Computed values

crystal & case & functional & remark & Cl 2p3/2 core-level binding energy relative to EF (calibrated against one experimental peak) [eV] \\
\hline
bare Rh(111) & Cl atom (in Cl3Si; bonded to Si, and to Rh of the surface; one of 2 alike) of the adsorbed product of the step SiCl4 → SiCl3* + Cl*, coverage 1.01 per nm² & RPBE ΔSCF on r2SCAN+rVV10 geometries & its lab check passed, but had no case like this; the product may have lower forms & 199.06 \\